Calculated properties

According to RPBE, Nb diffusion along the Σ5 (210)[001] symmetric tilt grain boundary in fcc Ir (remark: the same calculation in r2SCAN missed its lab check) has a relative energy of substitutional Nb, referenced to the most stable Nb state there of 0.00 eV, a relative stability of the Nb_Ir–V_Ir pair (energy above the most stable Nb state there) of 1.03 eV and an energy difference between the Nb interstitial or interstitialcy and the most stable state of Nb there of 1.49 eV.
At the LAK on r2SCAN geometries level, an In atom (bonded to 5 O; 3.88 Å from the defect) at an O vacancy holding two H (charge +2; as one H on metal and a hydroxyl; the missing O was bonded to 1 In and 2 Ga; nearest metals Ga at 2.0 Å, Ga at 2.1 Å, In at 2.4 Å, In at 3.0 Å and Ga at 3.7 Å) in non-crystalline In-Ga oxide of metal composition In:Ga = 2:1 (remark: such values missed their lab check, which had only other elements; a learned potential made the glass) shows a ¹¹⁵In C_Q of 129 MHz.
According to HSE06 on r2SCAN geometries, F-doped GaN (P63mc, 6.25% of N sites substituted, 2.7×10²¹ cm⁻³) (neutral-dopant supercell, cell held at the pristine r2SCAN lattice, mirror-only site symmetry, spin-orbit coupling omitted) (remark: not checked against measurements; another form is close in energy, and other methods may prefer it) has a valence band edge shift due to doping (lowest split component) of -0.171 eV, a spectral weight carried by the lowest component of the split valence band maximum of 38 %, a change in energy with doping of the next-to-lowest level arising from valence band edge splitting of -0.118 eV and a Bloch spectral weight of the second level of the split VBM in order of increasing energy of 43 %.
At the rev-vdW-DF2 level, adsorbed cyclo-CH$_{2}$CH$_{2}$CH$_{2}$CH$_{2}$CH$_{2}$ on the Si-terminated (210) surface of HfSi (indexed with b < c < a) shows a vibrational zero-point energy change accompanying adsorption of 0.01 eV, a net Bader charge of the adsorbate of -0.05 e, a change in work function due to adsorption of one adsorbate per 1.07 nm² of -0.53 eV and a maximum harmonic vibrational wavenumber of the adsorbate of 3001 cm⁻¹.
At the r2SCAN+rVV10 level, an I atom (in I2Si; bonded to Si, and to Ge of the surface; one of 2 alike) of reacted SiI4 (split into I2Si (on Ge) and 2 × I (on Ge)) on p(2×2) asymmetric-dimer reconstruction of clean Ge(100) (θ = 0.78 nm⁻²) (remark: other products may be lower) shows a r(I-Si) of 2.74 angstrom, an adsorbate–surface I–Ge bond length of 2.77 angstrom and a height above the topmost non-hydrogen atom of the adsorbate-free surface of 2.1 angstrom.
At the r2SCAN+rVV10 level, polar Pca2₁ HfO$_{2}$ with cation-site fractions of 9.38% Sc and 9.38% P (0 GPa, Hf$_{26}$Sc$_{3}$P$_{3}$O$_{64}$ quasirandom supercell, single configuration) shows a mean P bond length of 1.563 angstrom.
At the r2SCAN meta-GGA level, Pt segregated at the Σ3 (112)[1$\bar{1}$0] symmetric tilt grain boundary in fcc Cu (substitutional solute on the Cu sublattice at the boundary plane, 0.63 nm²/solute) (remark: this method missed its lab check) shows a segregation energy from substitutional solution in bulk copper (negative when the solute is bound) of 0.05 eV.
According to DD-PBE0 on HSE06 geometries, the Be$_{In}$ defect in bixbyite In$_{2}$O$_{3}$ [No. 206] (charge +1, spin 1, on the In site with 6 O at a mean 2.19 Å, about C1 symmetry, nucleus: In with 6 O at 2.14 to 2.32 Å, 2.14 Å from the atom with the most spin) (remark: a lower, rearranged state exists) has a Voronoi spin population of the atom of -0.009 electrons.
According to ωB97X-D3(BJ), the reactant complex of the gas-phase abstraction Ru(Me-amd)2(CO)2 + OH → Ru(CH3NC(CH3)NCH2)(Me-amd)(CO)2 + H2O (doublet; Me-amd: N,N'-dimethylacetamidinate) has a d(C–H) for the bond broken by the reaction of 1.10 angstrom, a MBO(C–H) for the bond broken during the reaction of 0.94, a separation of the oxygen and hydrogen atoms between which the reaction forms a bond of 2.69 angstrom and a Mayer bond order of the new O–H bond made by the reaction of 0.00.
According to r2SCAN with HSE06 band edges + a hydrogenic model with r2SCAN's band mass, Ga on Zn's site in MgZnO2 [Pmc21] (an ordered alloy, in the growth that favours it most, with chemical potentials relative to the elements of -0.48 eV for Ga and 0 eV for Zn) (remark: the host itself is unstable; the chemical potentials are unsure; not checked against measurements) has a ΔE$_{f}$(q = 0) with the Fermi energy at the VBM of 0.66 eV.
At the HSE06 hybrid DFT level, N on O's site next to Y on Zr's site in monoclinic ZrO2 [P21/c] (charge +1, spin 1/2, on the O site with 3 Zr at a mean 2.09 Å, about C1 symmetry, nucleus: O with 1 N at 1.38 Å and 3 Zr at 2.29 to 2.32 Å, 1.38 Å from the atom with the most spin) shows an isotropic ¹⁷O HFCC of -13.3 MHz, a ¹⁷O anisotropic hfi parameter (A∥ − a)/2 of -23.3 MHz, a C$_{Q}$(¹⁷O) of -11.5 MHz, a quadrupole asymmetry parameter of 0.47, a Voronoi spin population of the atom of 0.126 electrons and a N$_{s}$↑ − N$_{s}$↓ in the atom's PAW sphere of 0.002 electrons.
According to LAK on r2SCAN geometries, an O atom (bonded to 3 In and 1 Ga; 3.81 Å from the defect) at an O vacancy (charge 0; the missing O was bonded to 3 Ga; nearest metals Ga at 1.5 Å, Ga at 1.5 Å, Ga at 2.4 Å, Ga at 3.0 Å and Ga at 3.0 Å) in amorphous In-Ga oxide (In:Ga = 1:2) (remark: such values missed their lab check; a learned potential made the glass; the sign means little, as η is near 1) has a ¹⁷O NMR quadrupolar coupling parameter C_Q of 1.66 MHz.
According to PBEsol ΔSCF on r2SCAN+rVV10 geometries, a surface N atom (bonded to 5 Ti, and to Si of the adsorbate; 0.2 Å above the adsorbate-free surface's top heavy atom) beside reacted SiH3Cl (split into SiH3 (on N and Ti) and Cl (on Ti)) on TiN(100) (clean surface) (θ = 0.86 nm⁻²) (remark: its lab check passed, but had no case like this; other products may be lower) has a N 1s binding energy (referenced to the Fermi level, calibrated to one measured line) of 397.77 eV and a N 1s binding energy shift relative to the substrate peak of 0.34 eV.
At the r2SCAN with HSE06 band edges level, the Cu$_{Mg}$ defect in MgZn$_{7}$Se$_{8}$ [No. 216] (alloy with an ordered atomic arrangement) (remark: a further charge may be stable; this method missed its lab check) shows a maximum stable charge state of 0.00 e and a lowest stable charge state of -1 e.
According to DFT (PBEsol), (Ga, Cl) co-doped anatase TiO$_{2}$ (1 Ga_Ti + 1 Cl_O in 16 f.u.) (most stable arrangement identified, cell fully relaxed at 0 GPa) (remark: the same calculation in r2SCAN+rVV10 missed its lab check; the rutile cell can't hold a distortion that may lower it; these methods wrongly put other TiO2 phases below rutile) has an energy relative to rutile of -27.0 meV per formula unit.
According to DFT (PBEsol), the band of the bend of OH bonded to Ga (the higher in wavenumber of 2 such; one mode per cell) at the reacting site after the step O-ZrCl3* + H2O → O-ZrCl2(OH)* + HCl (earlier: ZrCl4 binds at O-H and loses Cl as HCl) on InGaZnO$_{4}$ (amorphous, surface OH: 6.9 nm⁻²) (computational cell 1.2 nm² in area) (remark: not checked against measurements; one small patch, and a learned potential made the glass; other bonds also changed, which the equation doesn't show; the product may have lower forms; rough, from few k-points) has an IR intensity per cell summed over both in-plane directions of 110 km/mol.
At the TASK on r2SCAN+rVV10 geometries level, N_Se-substituted γ-InSe (R3m) at an N fraction of 3.12% on the Se site, 5.3×10²⁰ cm⁻³ (layered bulk crystal, neutral dopants repeated periodically, site touching 3 In in the upper half of its layer along z, lattice constants of the undoped crystal (r2SCAN+rVV10), site symmetry 3m, SOC excluded) (remark: not checked against measurements; another form is close in energy, and other methods may prefer it; its carriers are neither clearly free nor bound; the valence band edge is ill-defined) shows a calculated mean energy of the in-gap dopant band (minority spin, VBM = 0) of 0.12 eV, a calculated onset of the impurity band in the gap (minority spin, VBM set to zero) of 0.01 eV, a calculated in-gap IB maximum, E$_{max}$ − E$_{v}$ (minority spin) of 0.28 eV, a fractional occupancy of the in-gap impurity band in the minority-spin channel of 3 %, a N-projected weight of the in-gap impurity band (minority spin) of 37 % and a projection of the spin-down (minority) in-gap impurity band onto the atoms adjacent to N of 10 %.
According to rev-vdW-DF2, the reaction Hf(cyclo[CCHCHCHCH])Cp(NH)* → HfCp(NH)* + cyclo[CCHCHCHCH]* on Hf/N-terminated HfN(100) (remark: this method missed its lab check) has an activation energy from the adsorbed reactant of 1.22 eV.
According to r2SCAN+rVV10, the removal of one surface atom as SiBr(g) on Br-covered Si(111) at 5.2 Br atoms/nm², starting from the clean (2×2) reconstruction with adatoms and rest atoms (periodic surface cell, 1.53 nm² in area) (remark: not checked against measurements; a rebuilt layer, which a real surface needn't reach; an upper bound) has a ΔE$_{removal}$ at the most favorable site found, with any ligands drawn from the surface of 3.47 eV.
At the LAK on r2SCAN geometries level, a Zn atom (bonded to 4 O; 3.65 Å from the defect) (the lower in coupling of 2 such) at an O vacancy (charge +2; the missing O was bonded to 1 In and 3 Zn; nearest metals Zn at 1.9 Å, Zn at 2.3 Å, Zn at 2.4 Å, In at 2.5 Å and In at 3.3 Å) in non-crystalline In-Zn oxide of metal composition In:Zn = 2:1 (remark: such values missed their lab check; a learned potential made the glass; the sign means little, as η is near 1) shows a QCC C_Q for Zn-67 of 14.5 MHz.
According to PBEsol on HSE06 geometries, the H$_{i}$-Mg$_{Hf}$ complex in o-HfO$_{2}$ [No. 29] (charge 0, spin 1/2, about C1 symmetry, nucleus: Hf with 7 O at 2.02 to 2.24 Å, 2.24 Å from the atom with the most spin) (remark: this charge is never the stable one; the electron may be partly the host's own; the isotropic part lacks core polarization) has an isotropic hyperfine coupling constant of ¹⁷⁷Hf of -12.4 MHz and a ¹⁷⁷Hf anisotropic hyperfine parameter b (A∥ = a + 2b) of 0.05 MHz.
According to RPBE, Ca at the Cu(111)/TiN(111) coincidence interface with N-terminated TiN (interfacial solute density of one atom per 0.66 nm², 4:3 surface cells in coincidence at 30°, TiN side strained by -2.4% and -2.4%) (remark: not checked against measurements; an idealized interface, with no sites tried inside the TiN; may depend strongly on the coverage; the two sides sheared, so it depends on the coverage) has an E$_{seg}$,min (from a bulk Cu substitutional site, negative if bound) of -2.02 eV.
At the DFT (PBEsol) level, the band of the torsion of CH3 bonded to three Rh (one mode per cell) at the reacting site after the step InMe3 → InMe2* + Me* on clean Rh(111) (computational cell 1.0 nm² in area) (remark: not checked against measurements; the product may have lower forms) shows an out-of-plane IR intensity per cell of 0.0 km/mol.
At the HSE06 hybrid DFT level, the Fe$_{Ga}$-C$_{O}$ complex in beta-Ga$_{2}$O$_{3}$ (charge +3, spin 2, on the Ga site with 6 O at a mean 2.00 Å and the O site with 3 Ga at a mean 1.87 Å, about Cs symmetry, nucleus: C with 3 O at 1.29 Å and 1 Fe at 2.49 Å, part of the defect, 2.49 Å from the atom with the most spin) shows an A(¹³C) principal value (smallest in magnitude) of 1.22 MHz, an intermediate-magnitude principal value of the ¹³C hyperfine tensor of -1.57 MHz, a ¹³C hyperfine principal value A$_{zz}$ (largest in magnitude) of -1.69 MHz and a core-polarization contribution to the ¹³C isotropic hyperfine coupling constant of 0.32 MHz.
At the LAK on r2SCAN geometries level, an O atom (neighbours Ga at 1.81 Å (which has 4 O), Ga at 1.81 Å (4 O); 2.63 Å from the defect) at an O vacancy with one H 3.4 Å away (charge +1; as H on metal; the missing O was bonded to 2 Ga and 1 Zn; the metals nearest to the vacant site are Ga at 1.7 Å, Ga at 2.0 Å, Zn at 2.1 Å, Ga at 3.3 Å and Zn at 3.4 Å) in non-crystalline Ga-Zn oxide of metal composition Ga:Zn = 2:1 (remark: such values missed their lab check; a learned potential made the glass; the sign means little, as η is near 1) shows a ¹⁷O NMR quadrupolar coupling parameter C_Q of -4.67 MHz and a η (EFG) of 0.94.
At the TASK level, interstitial hydrogen near the interfaces of Si$_{3}$N$_{4}$ with the two polar faces of Al$_{0.25}$Ga$_{0.75}$N (Si$_{3}$N$_{4}$/Al$_{0.25}$Ga$_{0.75}$N(000$\bar{1}$) (N face) interface 2, 2.0 Å into the Al$_{0.25}$Ga$_{0.75}$N, 1 N bonded at q = +1, 3 Al bonded at q = -1) (remark: one site in one model; a metastable level in HSE06; the same calculation in HSE06 missed its lab check) shows a 0/-1 trap level above the Al$_{0.25}$Ga$_{0.75}$N valence band edge of 1.35 eV.
According to r2SCAN+rVV10, Nb(110) + 19.6 F/nm² (adsorbed on the bare surface) (periodic surface cell, 0.92 nm² in area) (remark: a rebuilt layer, which a real surface needn't reach; this method missed its lab check on level shifts) has an electron work function of 5.82 eV and a modification-induced work function change, ΔΦ of 1.13 eV.
According to r2SCAN meta-GGA, Al diffusion via vacancies in HfB$_{2}$ [No. 191] (substituting for Hf, as a complex with a vacant Hf site) (remark: this method missed its lab check; may not be converged with the cell's size; an upper bound; a lower path may be missing) has an activation energy of diffusion at a fixed vacancy concentration of 5.40 eV.
At the HSE06 hybrid DFT level, interstitial Co in wurtzite AlN [P63mc] (charge -1) (remark: from a small supercell, whose images affect the defect strongly) shows a Co–N distance to the 3 nearest N neighbors of 1.95 angstrom, a harmonic cobalt–nitrogen stretch constant for the 3 closest nitrogen atoms of 9.0 eV/Å², a Co–Al distance to the 3 nearest Al neighbors of 2.12 angstrom, a harmonic cobalt–aluminum stretch constant for the 3 closest aluminum atoms of 10.4 eV/Å², a distance from Co to each of its 4th through 6th closest Al neighbors of 2.36 angstrom and a k$_{stretch}$(Co–Al) for the 4th–6th nearest Al of 3.5 eV/Å².
At the HISS level, an In vacancy in the interface region of Al$_{2}$O$_{3}$ on In-terminated InP(001) (0.2 Å from interface 1 toward the InP bulk, top cation-terminated (001) InP/Al$_{2}$O$_{3}$ boundary, bonds to 3 O + 2 P) (remark: one site in one model; the defect moves or rebonds away from this site; includes a wider rearrangement of the stack; the same calculation in HSE06 missed its lab check) shows a U_eff = E(q+1) + E(q−1) − 2E(q) at q = +2 of -1.75 eV and a U_eff = E(q+1) + E(q−1) − 2E(q) at q = +1 of 3.25 eV.
At the ωB97M-V/SMD//B3LYP-D4 level, the wet-etch step in which H$_{3}$PO$_{4}$ in water breaks the W-O bond of the WO$_{3}$ cluster model WO$_{2}$(OH)-OWO$_{2}$OH (4 additional explicit water molecules, 1 M etchant, pathway in which the metal first binds the incoming group) (remark: this method missed its lab check; B3LYP-D4 and ωB97M-V disagree, so the saddle may be misplaced; the metal has fewer neighbors than in many solids, so may react far more easily than its film; the metal may hold too few waters; ωB97M-V's barriers on metals are below measured ones; forms with a further bridge, which can be much lower, were left out) shows an electronic part (gas phase) of the Gibbs activation barrier at 25 °C of 111.9 kJ/mol, an implicit solvation contribution to the free energy barrier at 25 °C of -56.6 kJ/mol, a vibrational zero-point term in the activation Gibbs energy at T = 25 °C of -6.7 kJ/mol, a thermal enthalpy contribution to the Gibbs free energy of activation at 25 °C of -4.7 kJ/mol and an entropy correction (-TΔS) to the Gibbs activation energy at 25 °C of 7.9 kJ/mol.
According to r2SCAN meta-GGA, an unsupported (101) film with a thickness of 0.75 nm, made of CuAl$_{2}$ [No. 140] (12-atomic-layer slab, Al-terminated on both sides, unrelaxed spacing of 0.34 Å to the subsurface Cu layer, ordered F adlayer of 4.3 atoms/nm² on the top surface) has a density of states at the Fermi energy per conductor atom of 0.464 states/(eV atom).